According to ωB97X-D3(BJ), the formation of CH3SiCl(CH3)SiF2CH3 from SiCl(CH3)3 and SiF2 via gas-phase insertion has a ΔS‡(298 K, 1 bar) relative to separated reactants on the singlet surface of -170.7 J/(mol K) and a ΔZPE‡ (singlet, relative to separated reactants) of 5.2 kJ/mol.
At the B3LYP-D4/C-PCM level, the first transition state in the aqueous cleavage of the Sc-O bond of ScF2(H2O)-OSc(OH)2(H2O) (a cluster model of Sc2O3) by HF2⁻ (3 further explicit waters, etchant at 1 mol/L, a path on which the metal first binds the new group; at this point: Sc-F forms) shows a d(Sc–O) for the bond to the leaving group of 2.080 Å, a magnitude of the imaginary vibrational frequency of 120 cm⁻¹, a Sc-F distance (forming bond) of 2.790 Å and an angle between the forming bond and the leaving-group bond of 76 °.
According to r²SCAN+rVV10 with HSE06 band edges, the Zr(Sb) defect in stibnite (Sb2S3) (substitutional on Wyckoff letter c (multiplicity 4), sulfur coordination number 5, mean neighbour distance 2.70 Å) (remark: a lower state may be missing; this method missed its lab check) has a highest stable charge q of 1 e and a minimum stable charge q_min of -1 e.
At the r²SCAN level, H interstitial (H_i) near the interface, o-Hf0.5Zr0.5O2(100) on a-Al2O3 (6.5 Å into orthorhombic Hf0.5Zr0.5O2 from interface 1, bonded to 1 O in charge state +1 and to 1 Hf + 1 Zr in charge state -1) (remark: one site in one model; one charge is only metastable; the H stays a proton, with its electrons on the stack's own atoms; its depth differs with its charge; the same calculation in HSE06 missed its lab check) shows a trap level E_t(+1/0) referenced to E_V of orthorhombic Hf0.5Zr0.5O2 of 4.47 eV.
At the r²SCAN level, N interstitial migration in Ta2C [P-3m1, #164] (highest TS for 2D diffusion in the (001) plane, N coordination: 3 Ta) shows a closest N-Ta contact of 1.91 Å, a shortest distance from N to any Ta site of the undistorted host lattice of 1.73 Å and a jump length of N of 1.86 Å.
At the ωB97M-V//r²SCAN+rVV10 level, the ligand transfer F* + Al(C2H5)3 → C2H5* + AlF(C2H5)2, which hands C2H5 to a top Al atom (originally bonded to 6 F) on α-AlF3(01-12) at its sixfold-coordinated site (simulation cell with a 1.92 nm² cross-section parallel to the surface) (remark: r2SCAN+rVV10 missed its lab check on barriers; a higher saddle may lie on the way; a lower path may exist) shows an intrinsic activation energy (relative to the adsorbed reactant) of 1.29 eV, a ΔE_TS (relative to the separated reactants) of -0.63 eV and a reverse activation barrier relative to the adsorbed products of 0.87 eV.
At the DD-r²SCAN level, the Re(Ti) defect in rutile (TiO2) (spin-polarized, total moment 0 μB at charge state +3 and 1 μB at charge state +2) (remark: depends on the cell's size; from an extrapolated curve; such barriers missed their lab check, and real ones can be far lower) shows a classical electron capture barrier at charge +3 from the configuration coordinate diagram of 0.12 eV.
According to HSE06-D3(BJ) on r²SCAN+rVV10 geometries, the ZrSe2/Ga2Se3 heterobilayer with polar α-In2Se3-type Ga2Se3 (1×1 stacked on 1×1, lattice mismatch accommodated by straining the polar layer, when its dipole moment, initially directed away from ZrSe2, is reversed) (remark: not checked against measurements) has a Δ[φ(vacuum above) − φ(vacuum below)] of 2.592 V.
At the r²SCAN ΔSCF on r²SCAN+rVV10 geometries level, an F atom (bonded to Si, and to Hf of the surface) of intact adsorbed SiF4 on aminated m-HfO2(001) surface with bridging NH2 and bridging OH coverages of 3.8 and 3.8 nm⁻², respectively (surface concentration Γ = 0.95 nm⁻²) (remark: its lab check passed, but had no case like this; the surface is metastable, as it has a lower form) shows a F 1s BE (vs. E_vac of the adsorbate-free surface, one-point calibration to experiment) of 689.98 eV.
At the r²SCAN level, the Mo(Ga) defect in ordered Ga0.875Al0.125As [F-43m, #216] (chemically ordered alloy, 4a site, 4 As neighbors, mean bond length 2.46 Å) shows a Q_Bader(Mo), q = +1 of 0.94 e and a Q_Bader(Mo), q = -1 of 0.70 e.
At the ωB97M-V//r²SCAN+rVV10 level, the reaction Ca* + 2 HCl(g) + 2 CO(g) → Ca vacancy holding 2 H + CaCl2(CO)2(g) at a top Ca atom (originally bonded to 5 O) on clean CaO(100) (simulation cell with a 1.37 nm² cross-section parallel to the surface) (remark: not checked against measurements) shows an overall reaction energy, normalised to the number of atoms removed of -0.50 eV.
At the PBEsol on HSE06 geometries level, the Ni(Si) defect in zinc-blende Si0.5Ge0.5 [F-43m, #216] (an ordered alloy, charge +1, spin 1/2, about C3v symmetry, nucleus: Si with 4 Ge at 2.40 Å, 7.86 Å from the atom with the most spin, mean of 3 alike) (remark: sensitive to the k-mesh) shows a spin-up minus spin-down electron count in the atom's Voronoi cell of 0.008 electrons.
According to HSE06, C on O's site next to interstitial K in alpha-quartz SiO2 [P3221] (net spin 2 μB at charge +1 and 1 μB at charge 0, in a metastable form at charge 0) (remark: the carrier changes its orbital on the way; from an extrapolated curve; such barriers missed their lab check, and real ones can be far lower) has a classical electron capture barrier at charge +1 from the configuration coordinate diagram of 1.27 eV.
According to DD-PBE0 on HSE06 geometries, the Zn(Sn) defect in rutile SnO2 (charge +1, spin 3/2, about Cs symmetry, nucleus: Sn with 6 O at 2.02 to 2.18 Å, 3.7 Å from the atom with the most spin, mean of 2 alike) (remark: a lower, rearranged state exists; the isotropic part lacks core polarization) has an isotropic ¹¹⁹Sn hyperfine coupling constant A_iso of 47.1 MHz and an anisotropic ¹¹⁹Sn hyperfine coupling constant b (A∥ = a + 2b) of 1.98 MHz.
At the RPBE ΔSCF on r²SCAN+rVV10 geometries level, a Hf atom (bonded to 4 Cl, and to 2 N of the surface) of intact adsorbed HfCl4 on TiN(111) with a complete NH monolayer at the would-be N positions (surface concentration Γ = 1.08 nm⁻²) (remark: not checked against measurements; an idealized termination; less sure for a transition metal in a compound) shows an E_B(Hf 4f7/2) + Φ(adsorbate-free surface) − E_B(Hf 4f7/2 of Hf bonded to 4 Cl in gas-phase HfCl4) of -5.16 eV.
At the r²SCAN+rVV10//rev-vdW-DF2 level, the reaction Al(CH3CH(CH2)CH3)2I* → Al(CH3CH(CH2)CH3)I* + CH3CH(CH2)CH3* on Al/Cu-terminated θ-CuAl2(101) (remark: this method puts whole depositions too far uphill) shows a reaction energy relative to isolated adsorbed species, without coadsorbate interactions of -0.30 eV.